We ran r2SCAN+rVV10//rev-vdW-DF2 on the reaction AlH3(N(CH3)3)* → AlH2(N(CH3)3)* + H* on Al/Sc-terminated Al3Sc(111) precovered with 6.9 Cl per nm² (1.16 nm² cell) (remark: the same calculation in rev-vdW-DF2 missed its lab check on clean surfaces' barriers) and found that its TS energy vs. gas-phase reactant is -1.13 eV.
We ran r2SCAN + SOC + a Boltzmann size-effect model on NiAs-type SnIr (Fuchs–Sondheimer p = 0, no grain-boundary scattering, averaged over orientations) (remark: not checked against measurements; its bulk resistivity comes from a calculation that missed its lab check) and found that its ρ(295 K) of a square wire, w = h = 5 nm is 38.1 micro-ohm cm, its ρ(295 K) of a square wire, w = h = 10 nm is 25.7 micro-ohm cm, its ρ(295 K) of a square wire, w = h = 20 nm is 19.4 micro-ohm cm and its ρ(295 K) of a square wire, w = h = 50 nm is 15.7 micro-ohm cm.
When a Si vacancy near the interface of HfO2/SiO2 on Si0.75Ge0.25(001) strained to Si (1.7 Å into the Si0.75Ge0.25 from interface 1, the upper (001) face of Si0.75Ge0.25 against SiO2, at a site bonded to 1 Ge + 3 Si) is calculated with HSE06 (remark: one site in one model; a metastable level; a nearby site is lower; a lower state of another sort isn't counted; includes a wider rearrangement of the stack; not converged with the cell's size; this method missed its lab check), the energy of the -1/-2 transition level relative to the valence-band edge of Si0.75Ge0.25 is 0.89 eV, the E_c − E(-1/-2), Si0.75Ge0.25 is 0.03 eV, the ε(-1/-2) − E_VBM, a-SiO2 is 5.11 eV, the trap depth below the conduction band of amorphous SiO2, -1/-2 transition is 2.36 eV, the ε(-1/-2) − E_VBM, a-HfO2 is 4.35 eV and the trap depth below the conduction band of amorphous HfO2, -1/-2 transition is 1.21 eV.
When an O atom (bonded to 1 In and 3 Zn; 3.72 Å from the defect) at interstitial H (charge -1; as a hydroxyl; nearest metals Zn at 2.4 Å, Zn at 2.4 Å, In at 2.5 Å, In at 2.6 Å and Zn at 3.4 Å) in amorphous In-Zn-O with In:Zn = 1:3 is calculated with LAK on r2SCAN geometries (remark: such values missed their lab check; a learned potential made the glass; it may ionize in a larger cell; metals trap two of the electrons, and in HSE06 such forms are almost never as stable as charge +1; the sign means little, as η is near 1), the ¹⁷O quadrupole coupling constant (C_Q) is -1.30 MHz.
We ran r²SCAN on off-center F on Al's site in Al3Zr (I4/mmm) (the 4c Al site, D023 structure) and found that its defect relaxation volume (200-site supercell) is 2.9 Å³, its separation between the defect atom and its nearest Al neighbour is 1.80 Å, its F defect-atom offset from the site center, Δr is 1.15 Å and its Bader charge of the F defect atom is -0.97 e.
We ran rev-vdW-DF2 with HSE06 band edges on the point defect Mo_Sr in tausonite (TiSrO3) (μ_i = μ_i(pure element) for every species) (remark: not checked against measurements) and found that its ΔH_f (E_F = E_VBM + E_g/2) is 2.64 eV and its defect charge state q (E_F at midgap) is 4 e.
When the gas-phase ion-pair formation e⁻ + GeMe3I → GeMe3⁺ + I⁻ + e⁻ is calculated with B2GP-PLYP-D3(BJ)//ωB97X-D3(BJ) (remark: not checked against measurements), the 0 K thermochemical limit for the reaction is 6.56 eV.
When O in place of one Si atom 1.5 Å below the Si-terminated CoSi2(111) surface is calculated with r2SCAN+rVV10 on rescaled rev-vdW-DF2 geometries (remark: the same calculation in rev-vdW-DF2 missed its lab check on pure metals; the thin clean slab is slightly more stable with its upper planes slid; metastable, as the impurity lies over 1 eV lower away from the site), the substitutional formation energy E_f (μ_O from gaseous H2O minus H2, μ_Si from bulk solid Si) is 3.98 eV.
We ran r2SCAN+rVV10 on H2O adsorbed on a full inhibitor layer of bis(dimethylamino)dimethylsilane (bound by SiMe2(NMe2)2 → SiC6H17N2* + ½ H2; 0.7 per nm²) on bare Co(0001) (1.47 nm² cell) and found that its change in the surface-normal dipole moment per cell on adsorption, positive if its positive end is on the vacuum side is 0.13 e Å, its adsorbate-induced work function shift is -0.16 eV, its shift in the adsorption energy due to zero-point vibrations is 0.07 eV and its harmonic ΔS of adsorption at 250 °C and 1 bar is -124 J/(mol K).
We ran LAK on r2SCAN geometries on an O atom (of a hydroxyl; neighbours Zn at 2.05 Å (which has 4 O), In at 2.21 Å (6 O), Zn at 2.30 Å (5 O); H at 0.996 Å; 1.0 Å from the defect) at interstitial H (charge +1; as a hydroxyl; nearest metals Zn at 2.4 Å, In at 2.7 Å, In at 2.7 Å, Zn at 2.8 Å and In at 2.9 Å) in amorphous In-Zn oxide (In:Zn = 2:1) (remark: such values missed their lab check; a learned potential made the glass; includes a lasting rearrangement of the glass) and found that its ¹⁷O quadrupole coupling constant (C_Q) is -4.64 MHz and its asymmetry parameter η of the electric field gradient tensor is 0.44.
We ran harmonic transition-state theory on r2SCAN+rVV10//rev-vdW-DF2 on the H-transfer step from adsorbed CH3CHNCH3 to the Ru(10-11) surface, CH3CHNCH3* → CH3CNCH3* + H* (remark: the same calculation in rev-vdW-DF2 missed its lab check on barriers) and found that its decadic logarithm of the forward rate coefficient in s⁻¹ at 200 °C is 12.6, its decadic logarithm of the forward rate coefficient in s⁻¹ at 300 °C is 12.8, its decadic logarithm of the forward rate coefficient in s⁻¹ at 400 °C is 12.9, its base-10 logarithm of the per-site reverse rate constant in s⁻¹ at 300 °C and unit coverages is 6.1 and its log10 of the fraction of gas-phase collisions with the surface that lead to reaction at 300 °C is 0.0.
We ran transition-state theory on HSE06-D3(BJ)//r2SCAN+rVV10 on the reaction RuO4 → RuO4* (in which the surface's Si-N bond parts) at a full inhibitor layer of CF3COOH (bound by CF3COOH + NH2* → C2O2F3* + NH3; 3.4 per nm²), less one molecule per cell, on amorphous Si3N4 with 4.3 NH2 and 4.3 NH per nm² (1.16 nm² cell, gas at 10 Pa) (remark: not checked against measurements; a lower path may exist; a structure isn't fully relaxed; from a constrained structure, not a true saddle; its edge-sharing tetrahedra may be unusually reactive; one patch of a glass that a learned potential made; the slab has a lower form; with estimated vibrations) and found that its Arrhenius activation energy of the reaction from the adsorbed state at 250 °C is 4.14 eV, its log10[k(250 °C)/s⁻¹] for the adsorbed precursor state reacting is -27.6 and its lg of the reactive collision probability at the surface at 250 °C is -38.4.